{"formula": "ordered Al0.5Ga0.5P", "sg": "P-4m2", "case": "-2.25% uniaxial strain along [110], other dimensions held", "xc": "PBEsol", "strain-induced change in total energy [meV atom⁻¹]": 4.293, "uniaxial tensile stress (negative in compression) [GPa]": -2.996}
{"formula": "zincblende gallium(III) arsenide", "sg": "F-43m", "case": "+3% uniaxial strain along [110]", "xc": "PBE", "strain-induced change in total energy [meV atom⁻¹]": 6.318, "uniaxial tensile stress (negative in compression) [GPa]": 2.785}
{"formula": "cubic Rb3Bi", "case": "+1.5% uniaxial strain along [111], other dimensions held", "xc": "PBE", "strain-induced change in total energy [meV atom⁻¹]": 0.683, "uniaxial tensile stress (negative in compression) [GPa]": 0.298}
{"formula": "RuIr", "sg": "P4/mmm", "case": "+2.25% shear strain between [001] and [110]", "xc": "MACE-MPA-0 (machine-learned potential)", "strain-induced change in total energy [meV atom⁻¹]": 6.599, "shear stress τ [GPa]": 6.600}
{"formula": "AlN", "sg": "F-43m", "case": "+2.4% uniaxial strain along [111]", "xc": "PW91", "strain-induced change in total energy [meV atom⁻¹]": 7.768, "uniaxial tensile stress (negative in compression) [GPa]": 9.631}
{"formula": "MgZnSiO4", "sg": "I2_12_12_1", "case": "+1% uniaxial strain along [010]", "xc": "MACE-MPA-0 (machine-learned potential)", "strain-induced change in total energy [meV atom⁻¹]": 0.216, "uniaxial tensile stress (negative in compression) [GPa]": 0.600}
{"formula": "MgZn2O3", "sg": "Cmc2_1", "case": "+3% biaxial strain in the (001) plane", "xc": "rigid-ion Morse (force field)", "strain-induced change in total energy [meV atom⁻¹]": 6.843, "⟨σ∥⟩ (tension positive) [GPa]": 0.660}
{"formula": "BaNiS2", "sg": "P4/nmm", "case": "+1% uniaxial strain along [110]", "xc": "PET-MAD-S 1.6 (machine-learned potential)", "strain-induced change in total energy [meV atom⁻¹]": 0.930, "uniaxial tensile stress (negative in compression) [GPa]": 1.365}
{"formula": "ordered In0.875Al0.125N", "sg": "Pm", "case": "-1% biaxial strain in the (001) plane", "xc": "PBE", "strain-induced change in total energy [meV atom⁻¹]": 2.593, "⟨σ∥⟩ (tension positive) [GPa]": -2.597}
{"formula": "InGaAl2N4", "sg": "Pm", "case": "+2.4% biaxial strain in the (010) plane", "xc": "PET-MAD-S 1.6 (machine-learned potential)", "strain-induced change in total energy [meV atom⁻¹]": 16.09, "⟨σ∥⟩ (tension positive) [GPa]": 8.893}
{"formula": "RuNi", "sg": "R-3m", "case": "+1.5% biaxial strain in the (0001) plane, other dimensions held", "xc": "PET-MAD-S 1.6 (machine-learned potential)", "strain-induced change in total energy [meV atom⁻¹]": 10.36, "⟨σ∥⟩ (tension positive) [GPa]": 8.778}
{"formula": "Cd5ZnS5Se", "sg": "P2", "case": "+3% uniaxial strain along [001]", "xc": "SevenNet-l3i5 (machine-learned potential)", "strain-induced change in total energy [meV atom⁻¹]": 2.374, "uniaxial tensile stress (negative in compression) [GPa]": 1.034}
{"formula": "ordered ZnS0.5Te0.5", "sg": "R3m", "case": "+1.6% biaxial strain in the (0001) plane", "xc": "Stillinger-Weber (force field)", "strain-induced change in total energy [meV atom⁻¹]": 7.370, "⟨σ∥⟩ (tension positive) [GPa]": 2.891}
{"formula": "Ba2Mn2Sb3Bi", "sg": "Immm", "case": "+3% biaxial strain in the (001) plane", "xc": "PET-OMat-S (machine-learned potential)", "strain-induced change in total energy [meV atom⁻¹]": 9.882, "⟨σ∥⟩ (tension positive) [GPa]": 1.550}
{"formula": "TaVN2", "sg": "P3m1", "case": "-3% uniaxial strain along [0001], other dimensions held", "xc": "PBEsol", "remark": "doubtful", "strain-induced change in total energy [meV atom⁻¹]": 23.27}
{"formula": "ordered Ga1.5Al0.5O3", "sg": "Cm", "case": "+1.6% uniaxial strain along [010]", "xc": "PBE", "strain-induced change in total energy [meV atom⁻¹]": 2.068, "uniaxial tensile stress (negative in compression) [GPa]": 4.080}
{"formula": "MnFeCo2Ni4", "sg": "Pmm2", "case": "+2% uniaxial strain along [100], other dimensions held", "xc": "MACE-MPA-0 (machine-learned potential)", "strain-induced change in total energy [meV atom⁻¹]": 3.216, "uniaxial tensile stress (negative in compression) [GPa]": 4.583}
{"formula": "Sn3SSe5", "sg": "P3m1", "case": "-2% biaxial strain in the (0001) plane", "xc": "PBE+D3(BJ)", "strain-induced change in total energy [meV atom⁻¹]": 7.871, "⟨σ∥⟩ (tension positive) [GPa]": -2.584}
{"formula": "ordered Cr2S1.5Se1.5", "sg": "R3", "case": "+0.8% uniaxial strain along [0001]", "xc": "SevenNet-l3i5 (machine-learned potential)", "strain-induced change in total energy [meV atom⁻¹]": 0.183, "uniaxial tensile stress (negative in compression) [GPa]": 0.396}
{"formula": "B2 CoAl", "sg": "Pm-3m", "case": "+0.5% biaxial strain in the (110) plane", "xc": "PET-MAD-S 1.6 (machine-learned potential)", "strain-induced change in total energy [meV atom⁻¹]": 0.650, "⟨σ∥⟩ (tension positive) [GPa]": 1.885}
{"formula": "Nb4AsP3", "sg": "C2", "case": "+1.5% biaxial strain in the (001) plane", "xc": "PBE", "strain-induced change in total energy [meV atom⁻¹]": 8.748, "⟨σ∥⟩ (tension positive) [GPa]": 5.748}
{"formula": "yttrium orthoaluminate (YAlO3)", "sg": "R32", "case": "+2.4% uniaxial strain along [1-100]", "xc": "r2SCAN", "strain-induced change in total energy [meV atom⁻¹]": 4.548, "uniaxial tensile stress (negative in compression) [GPa]": 5.270}
{"formula": "Li2AgHF2", "sg": "P-3m1", "case": "-1.5% biaxial strain in the (0001) plane", "xc": "PBEsol", "strain-induced change in total energy [meV atom⁻¹]": 2.352, "⟨σ∥⟩ (tension positive) [GPa]": -1.998}
{"formula": "AlTiNbO6", "sg": "P4_2nm", "case": "+2% uniaxial strain along [110]", "xc": "MACE-MPA-0 (machine-learned potential)", "strain-induced change in total energy [meV atom⁻¹]": 4.454, "uniaxial tensile stress (negative in compression) [GPa]": 6.577}